Relaxed structures from a DFT study of interstitial Zn at the As core of the perfect 60° dislocation in GaAs (F-43m)

They can include metastable forms and reference structures, such as a clean host or a free molecule. Learned potentials proposed many of the starting structures, and made any amorphous part.

The defect in the dipole's cell (As288Ga288Zn), relaxed in r2SCAN:
577
Lattice="18.9511 -19.7375 -0.8986 22.6495 19.7375 0.508 0 0 16.0337" pbc="T T T"
As 24.84 -0.433 -0.218
As 23.028 -3.709 0.028
Ga 18.357 -2.879 0.022
Ga 25.333 -2.871 0.025
As 16.121 -3.756 0.106
As 20.64 -16.864 0.199
Ga 23.022 -16.032 0.194
As 23.189 -13.563 0.229
Ga 25.554 -12.772 0.247
As 25.609 -10.28 0.232
Ga 20.932 -9.454 0.223
As 20.882 -6.993 0.172
As 27.96 -6.925 0.213
Ga 16.279 -6.194 0.23
Ga 23.188 -6.173 0.15
As 30.338 -3.439 0.192
Ga 16.122 -16.032 0.26
As 16.277 -13.578 0.321
Ga 18.582 -12.74 0.26
As 18.628 -10.285 0.267
Ga 27.954 -9.445 0.275
Ga 30.3 -5.996 0.276
Ga 14.073 -9.471 0.383
As 14.018 -7.048 0.394
As 11.787 -10.276 0.507
Ga 11.685 -2.882 0.496
Ga 32.871 -2.738 0.493
Ga 9.483 -6.289 0.613
As 7.173 -7.018 0.709
As 9.492 -3.889 0.707
As 11.422 -0.486 0.707
As 40.405 -0.437 0.655
As 33.496 -0.316 0.736
Ga 35.904 0.449 0.687
As 36.46 2.872 0.832
Ga 5.151 -2.851 0.857
Ga 1.173 0.439 1.036
Ga 32.142 3.978 1.004
Ga 34.447 7.055 0.955
As 5.705 -0.44 1.06
Ga 8.181 0.342 1.051
As 8.843 2.752 1.112
As 29.906 3.12 1.14
As 32.135 6.366 1.055
Ga 27.572 7.09 1.236
As 27.533 9.511 1.25
Ga 29.826 10.308 1.157
Ga 11.388 3.461 1.265
As 11.323 6.007 1.254
Ga 13.66 6.923 1.335
As 13.66 9.444 1.28
Ga 22.975 10.285 1.347
Ga 25.322 13.59 1.332
Ga 25.459 3.75 1.413
As 18.422 6.164 1.413
As 25.325 6.195 1.351
Ga 20.725 6.991 1.405
As 20.672 9.45 1.375
Ga 16.003 10.272 1.351
As 23.02 12.74 1.374
As 16.06 12.76 1.354
Ga 18.418 13.558 1.394
As 25.485 16.041 1.407
As 16.301 2.831 1.485
As 23.227 2.864 1.51
Ga 18.587 3.702 1.504
As 18.609 16.022 1.453
Ga 20.981 16.863 1.457
As 14.713 -0.539 1.692
Ga 23.644 0.425 1.745
As 21.393 -0.437 1.777
As 28.283 -0.357 1.774
Ga 16.881 0.405 1.788
As 19.54 -3.717 2.046
Ga 21.814 -2.879 2.005
As 26.612 -3.658 2.073
Ga 14.998 -2.946 2.126
Ga 28.954 -2.772 2.126
Ga 30.27 0.913 2.06
Ga 19.534 -16.022 2.21
Ga 22.041 -12.735 2.233
As 22.096 -10.27 2.229
Ga 24.426 -9.456 2.226
As 17.43 -7.012 2.236
As 24.394 -6.98 2.169
Ga 19.709 -6.171 2.169
Ga 26.72 -6.14 2.193
As 17.196 -16.882 2.25
As 19.71 -13.563 2.256
Ga 15.183 -12.721 2.339
As 29.12 -10.323 2.298
Ga 17.489 -9.457 2.276
As 31.475 -6.891 2.311
As 15.202 -10.287 2.372
Ga 12.886 -6.259 2.423
As 12.792 -3.851 2.418
Ga 10.64 -9.494 2.528
Ga 33.85 -6.123 2.454
As 34.007 -3.637 2.503
As 10.615 -7.091 2.583
Ga 36.44 -2.861 2.563
Ga 6.073 -6.2 2.74
As 36.955 -0.429 2.68
Ga 39.336 0.424 2.667
As 6.153 -3.772 2.834
Ga 8.455 -3.085 2.773
Ga 32.567 0.737 2.782
Ga 35.463 3.799 2.855
As 35.541 6.221 2.937
As 2.243 -0.417 3.032
Ga 4.624 0.425 3.045
As 33.174 3.092 2.976
As 9.063 -0.726 3.081
As 5.204 2.854 3.09
Ga 7.656 3.611 3.115
Ga 31.002 7.128 3.082
As 30.969 9.53 3.138
Ga 28.768 3.914 3.163
As 7.762 6.105 3.155
As 28.725 6.321 3.223
Ga 10.141 6.885 3.237
As 12.687 2.701 3.303
As 24.118 9.462 3.342
Ga 12.488 10.315 3.263
Ga 26.398 10.313 3.27
As 26.425 12.747 3.317
Ga 13.15 0.223 3.379
As 26.608 2.918 3.423
Ga 15.013 3.626 3.432
As 14.888 6.115 3.361
As 21.895 6.167 3.414
Ga 17.213 6.966 3.403
Ga 24.172 7.014 3.359
As 17.18 9.443 3.364
Ga 19.508 10.264 3.379
As 19.565 12.729 3.395
Ga 21.892 13.565 3.388
Ga 24.414 16.888 3.427
As 19.793 2.861 3.535
Ga 22.061 3.713 3.5
As 22.081 16.022 3.451
Ga 27.058 0.502 3.728
As 18.016 -0.444 3.827
As 24.842 -0.431 3.795
Ga 20.247 0.423 3.774
As 23.031 -3.709 4.038
Ga 18.378 -2.888 4.044
Ga 25.335 -2.87 4.036
As 16.144 -3.767 4.142
As 20.64 -16.86 4.205
Ga 23.024 -16.028 4.194
As 23.189 -13.56 4.236
As 25.609 -10.279 4.24
Ga 20.931 -9.451 4.231
As 20.882 -6.991 4.181
As 27.96 -6.926 4.221
Ga 23.189 -6.173 4.159
As 30.336 -3.44 4.2
Ga 16.119 -16.03 4.265
As 16.276 -13.576 4.328
Ga 25.555 -12.771 4.253
Ga 18.58 -12.736 4.266
As 18.626 -10.281 4.276
Ga 27.954 -9.446 4.283
Ga 16.288 -6.202 4.252
Ga 30.299 -5.997 4.284
Ga 14.075 -9.477 4.396
As 14.025 -7.057 4.408
Ga 11.666 -3.023 4.43
As 11.161 -0.645 4.4
As 11.786 -10.272 4.509
Ga 32.867 -2.739 4.499
Ga 9.478 -6.358 4.623
As 7.164 -7.042 4.721
As 9.478 -3.976 4.735
As 40.404 -0.435 4.661
As 33.488 -0.316 4.742
Ga 35.893 0.452 4.69
As 36.457 2.873 4.838
Ga 5.166 -2.856 4.865
As 5.705 -0.439 5.049
Ga 1.175 0.443 5.037
Ga 32.143 3.977 5.012
Ga 34.446 7.058 4.961
Ga 8.137 0.338 5.058
As 8.827 2.745 5.132
As 29.908 3.117 5.148
As 32.135 6.366 5.062
Ga 27.569 7.083 5.245
Ga 29.818 10.289 5.165
Ga 11.37 3.438 5.27
As 11.321 5.992 5.261
Ga 13.657 6.915 5.338
As 13.658 9.438 5.287
As 27.526 9.502 5.259
Ga 25.329 13.592 5.337
Ga 25.459 3.749 5.422
As 18.412 6.149 5.42
As 25.323 6.193 5.359
Ga 20.717 6.983 5.413
As 20.671 9.445 5.383
Ga 16.001 10.269 5.358
Ga 22.975 10.283 5.354
As 23.024 12.739 5.38
As 16.058 12.758 5.362
Ga 18.416 13.557 5.401
As 25.496 16.043 5.412
As 16.268 2.826 5.487
As 23.228 2.862 5.52
Ga 18.569 3.683 5.509
As 18.607 16.021 5.46
Ga 20.979 16.865 5.464
As 14.462 -0.554 5.577
Ga 16.689 0.377 5.722
As 21.42 -0.442 5.809
As 28.285 -0.358 5.784
Ga 23.663 0.426 5.769
Ga 21.823 -2.886 6.022
As 19.549 -3.722 6.068
As 26.615 -3.66 6.083
Ga 14.95 -2.925 6.111
Ga 28.956 -2.772 6.136
Ga 30.273 0.912 6.074
Ga 19.528 -16.016 6.212
Ga 22.037 -12.729 6.238
As 22.095 -10.266 6.236
Ga 24.426 -9.455 6.233
As 24.395 -6.979 6.178
Ga 19.714 -6.176 6.184
Ga 26.722 -6.141 6.202
As 17.191 -16.879 6.255
As 19.707 -13.559 6.262
Ga 15.185 -12.728 6.349
As 29.12 -10.328 6.306
Ga 17.491 -9.461 6.29
As 17.435 -7.017 6.255
As 31.473 -6.894 6.318
As 15.205 -10.295 6.383
Ga 12.876 -6.264 6.426
As 12.762 -3.853 6.42
Ga 10.642 -9.514 6.541
Ga 33.847 -6.125 6.461
As 34.002 -3.639 6.509
As 10.615 -7.116 6.601
Ga 36.432 -2.861 6.567
Ga 6.072 -6.205 6.749
As 36.94 -0.429 6.682
Ga 39.312 0.428 6.66
As 6.153 -3.774 6.846
Ga 8.458 -3.094 6.782
Ga 32.57 0.737 6.794
Ga 35.464 3.798 6.863
As 35.541 6.221 6.944
As 2.249 -0.414 7.03
Ga 4.635 0.434 7.044
As 33.175 3.091 6.984
As 9.047 -0.727 7.093
As 5.198 2.862 7.096
Ga 7.649 3.618 7.128
Ga 31.001 7.122 7.091
As 30.968 9.522 7.146
Ga 28.769 3.911 7.171
As 7.759 6.109 7.164
As 28.724 6.317 7.231
Ga 10.141 6.879 7.242
As 12.678 2.694 7.323
Ga 12.487 10.311 7.27
Ga 26.395 10.309 7.279
As 26.423 12.744 7.325
As 26.609 2.915 7.431
Ga 14.999 3.63 7.442
As 14.884 6.116 7.369
As 21.889 6.16 7.421
Ga 17.211 6.962 7.41
Ga 24.166 7.009 7.367
As 17.179 9.44 7.371
As 24.114 9.458 7.351
Ga 19.507 10.263 7.386
As 19.565 12.728 7.401
Ga 21.893 13.564 7.393
Ga 24.417 16.89 7.428
Ga 13.161 0.224 7.462
As 19.779 2.855 7.54
Ga 22.051 3.704 7.506
As 22.082 16.022 7.454
Ga 20.178 0.41 7.749
Ga 27.067 0.501 7.742
As 17.919 -0.45 7.767
As 24.854 -0.435 7.811
Ga 18.35 -2.885 8.042
Ga 25.34 -2.873 8.047
As 16.11 -3.752 8.133
As 23.037 -3.713 8.052
As 20.63 -16.86 8.205
Ga 23.011 -16.015 8.195
As 23.185 -13.551 8.24
As 25.608 -10.276 8.247
Ga 20.933 -9.455 8.244
As 20.885 -6.996 8.195
As 27.962 -6.928 8.23
Ga 23.192 -6.177 8.171
As 30.339 -3.441 8.21
Ga 16.121 -16.032 8.277
As 16.276 -13.577 8.341
Ga 25.551 -12.765 8.259
Ga 18.581 -12.741 8.279
As 18.628 -10.286 8.289
Ga 27.955 -9.448 8.291
Ga 16.275 -6.193 8.255
Ga 30.301 -5.998 8.293
Ga 14.075 -9.484 8.402
As 14.02 -7.064 8.408
Ga 11.643 -3.02 8.435
As 11.134 -0.644 8.411
As 11.787 -10.284 8.523
Ga 32.87 -2.739 8.51
Ga 9.472 -6.369 8.632
As 40.372 -0.436 8.65
As 7.159 -7.049 8.73
As 9.466 -3.986 8.748
Ga 35.901 0.451 8.704
As 33.494 -0.316 8.754
As 36.458 2.874 8.848
Ga 5.148 -2.859 8.87
Ga 1.123 0.45 9.008
Ga 32.143 3.974 9.021
Ga 34.448 7.049 8.972
As 5.672 -0.44 9.056
Ga 8.108 0.332 9.061
As 8.813 2.74 9.143
As 32.136 6.362 9.071
As 29.908 3.114 9.157
Ga 29.815 10.282 9.172
Ga 11.351 3.438 9.276
As 11.317 5.991 9.273
Ga 13.654 6.914 9.348
Ga 27.566 7.079 9.252
As 13.656 9.437 9.296
As 27.523 9.498 9.267
Ga 25.323 13.586 9.344
Ga 25.455 3.744 9.428
As 18.41 6.149 9.429
As 25.319 6.189 9.367
Ga 20.716 6.981 9.421
As 20.668 9.442 9.39
Ga 16 10.266 9.366
Ga 22.972 10.28 9.362
As 23.019 12.736 9.388
As 16.055 12.755 9.369
Ga 18.413 13.554 9.406
As 25.483 16.037 9.417
As 16.264 2.828 9.494
As 23.223 2.859 9.525
Ga 18.566 3.683 9.518
As 18.599 16.019 9.463
Ga 20.968 16.861 9.462
As 14.451 -0.539 9.62
Ga 16.691 0.379 9.719
As 21.384 -0.443 9.789
As 28.291 -0.36 9.795
Ga 23.637 0.421 9.762
Ga 21.809 -2.885 10.022
As 19.533 -3.719 10.066
As 26.618 -3.662 10.093
Ga 14.942 -2.929 10.123
Ga 28.959 -2.774 10.145
Ga 30.277 0.911 10.087
Ga 19.533 -16.025 10.225
As 22.097 -10.272 10.248
Ga 24.427 -9.458 10.244
As 24.397 -6.982 10.188
Ga 19.706 -6.173 10.189
Ga 26.723 -6.143 10.211
As 17.196 -16.884 10.266
As 19.711 -13.567 10.273
Ga 22.041 -12.737 10.252
As 29.119 -10.329 10.316
Ga 17.487 -9.458 10.297
As 17.426 -7.011 10.258
As 31.474 -6.894 10.328
Ga 15.183 -12.721 10.362
As 15.2 -10.286 10.398
Ga 12.875 -6.284 10.429
As 12.759 -3.874 10.409
Ga 33.849 -6.125 10.47
As 34.006 -3.639 10.519
Ga 10.639 -9.52 10.551
As 10.61 -7.122 10.611
Ga 36.439 -2.862 10.578
As 36.955 -0.43 10.696
Ga 39.334 0.423 10.682
Ga 6.063 -6.214 10.757
Ga 8.434 -3.108 10.785
Ga 32.574 0.738 10.805
As 6.132 -3.783 10.851
Ga 35.466 3.798 10.875
As 2.153 -0.416 11.002
Ga 4.484 0.46 10.973
As 33.176 3.093 10.995
As 35.542 6.22 10.957
As 8.932 -0.72 11.124
As 5.176 2.862 11.09
Ga 7.635 3.624 11.135
Ga 31 7.117 11.098
Ga 28.767 3.908 11.178
As 7.752 6.113 11.17
As 28.722 6.314 11.238
As 30.965 9.517 11.154
As 12.681 2.733 11.348
Ga 10.135 6.877 11.254
Ga 12.487 10.311 11.279
Ga 26.391 10.305 11.287
As 26.414 12.739 11.333
As 26.607 2.913 11.438
As 14.886 6.123 11.38
As 21.889 6.159 11.429
Ga 17.215 6.965 11.42
Ga 24.166 7.007 11.375
As 17.178 9.441 11.379
As 24.111 9.455 11.359
Ga 19.506 10.261 11.394
As 19.558 12.726 11.408
Ga 21.884 13.56 11.399
Ga 24.388 16.881 11.426
Ga 13.26 0.323 11.542
As 19.781 2.856 11.547
Ga 15.02 3.644 11.461
Ga 22.053 3.704 11.513
As 22.062 16.017 11.457
Ga 27.058 0.498 11.743
As 17.924 -0.446 11.768
As 24.841 -0.436 11.806
Ga 20.182 0.411 11.751
Ga 18.35 -2.88 12.049
As 16.11 -3.75 12.139
As 23.029 -3.712 12.053
Ga 25.334 -2.873 12.051
As 20.637 -16.865 12.221
Ga 23.018 -16.034 12.213
As 20.882 -6.994 12.198
As 27.962 -6.927 12.239
Ga 23.189 -6.176 12.176
As 30.34 -3.44 12.219
As 11.173 -0.732 12.181
Ga 16.123 -16.034 12.286
As 16.278 -13.58 12.348
As 23.189 -13.565 12.254
Ga 25.552 -12.77 12.274
Ga 18.583 -12.742 12.286
As 18.628 -10.287 12.293
As 25.609 -10.279 12.258
Ga 20.932 -9.455 12.25
Ga 27.955 -9.447 12.3
Ga 16.271 -6.192 12.262
Ga 30.301 -5.998 12.302
Ga 14.069 -9.465 12.419
As 14.008 -7.039 12.434
Ga 11.641 -3.116 12.443
As 11.785 -10.276 12.536
Ga 32.872 -2.739 12.519
Ga 9.462 -6.376 12.642
As 7.149 -7.057 12.738
As 40.401 -0.438 12.678
Ga 35.905 0.449 12.713
As 9.434 -3.993 12.757
As 33.497 -0.317 12.763
Ga 5.113 -2.867 12.868
As 36.46 2.872 12.858
As 5.46 -0.419 12.968
Ga 7.791 0.367 12.984
Ga 32.142 3.977 13.031
Ga 34.447 7.055 12.983
Ga 1.168 0.441 13.058
As 8.771 2.708 13.139
As 32.135 6.366 13.082
As 29.907 3.118 13.167
Ga 29.812 10.277 13.179
Ga 11.369 3.437 13.324
As 11.312 5.99 13.287
Ga 27.565 7.077 13.259
As 13.656 9.436 13.305
As 27.519 9.494 13.275
Ga 25.31 13.583 13.35
Ga 25.455 3.744 13.436
As 18.415 6.154 13.438
As 25.319 6.188 13.375
Ga 13.656 6.912 13.364
Ga 20.719 6.983 13.429
As 20.667 9.443 13.399
Ga 16 10.268 13.375
Ga 22.97 10.279 13.37
As 23.01 12.734 13.394
As 16.057 12.757 13.378
Ga 18.416 13.556 13.417
As 25.455 16.033 13.417
As 16.281 2.837 13.508
As 23.223 2.859 13.533
Ga 18.579 3.69 13.528
As 18.606 16.02 13.476
Ga 20.978 16.862 13.48
As 14.476 -0.516 13.669
Ga 16.719 0.389 13.731
As 21.394 -0.443 13.79
As 28.284 -0.358 13.8
Ga 23.644 0.422 13.766
Ga 21.811 -2.884 14.027
As 19.535 -3.717 14.07
As 26.613 -3.66 14.098
Ga 14.943 -2.925 14.124
Ga 30.273 0.912 14.09
Ga 19.535 -16.025 14.237
As 24.395 -6.98 14.195
Ga 19.708 -6.172 14.194
Ga 26.721 -6.141 14.218
Ga 28.955 -2.772 14.151
As 17.197 -16.884 14.276
As 19.711 -13.566 14.282
Ga 22.041 -12.738 14.26
As 22.097 -10.272 14.255
As 29.119 -10.324 14.324
Ga 17.489 -9.46 14.302
Ga 24.426 -9.457 14.253
As 17.429 -7.015 14.26
As 31.475 -6.892 14.337
Ga 15.184 -12.724 14.366
As 15.203 -10.29 14.4
Ga 12.863 -6.229 14.459
Ga 33.85 -6.124 14.479
As 12.743 -3.803 14.478
As 34.008 -3.638 14.529
Zn 10.738 -0.429 14.482
Ga 10.64 -9.5 14.563
As 10.61 -7.099 14.625
Ga 36.441 -2.862 14.589
As 36.956 -0.43 14.706
Ga 39.335 0.422 14.693
Ga 6.029 -6.246 14.762
As 6.067 -3.832 14.85
Ga 8.346 -3.132 14.784
Ga 32.571 0.737 14.811
Ga 35.465 3.797 14.882
As 8.449 -0.744 14.954
As 33.175 3.091 15.003
As 35.542 6.219 14.964
As 2.237 -0.418 15.058
Ga 4.619 0.428 15.093
As 5.193 2.855 15.116
Ga 7.64 3.611 15.143
Ga 31.001 7.127 15.109
Ga 28.766 3.914 15.188
As 7.758 6.105 15.182
As 28.723 6.321 15.248
As 30.968 9.529 15.165
Ga 10.136 6.885 15.267
Ga 12.488 10.313 15.289
Ga 26.381 10.29 15.296
As 26.388 12.718 15.34
As 12.721 2.695 15.364
As 26.607 2.917 15.447
As 14.898 6.132 15.392
As 21.889 6.159 15.439
Ga 17.222 6.976 15.429
Ga 24.164 7.003 15.384
As 17.184 9.45 15.389
As 24.104 9.448 15.368
Ga 19.511 10.268 15.404
As 19.565 12.732 15.419
Ga 21.892 13.565 15.412
Ga 15.025 3.65 15.47
Ga 22.056 3.705 15.523
As 22.079 16.022 15.475
Ga 24.411 16.887 15.452
As 19.787 2.858 15.558
Ga 13.404 0.248 15.708
As 17.954 -0.44 15.784
Ga 20.204 0.413 15.754
Ga 27.056 0.501 15.752
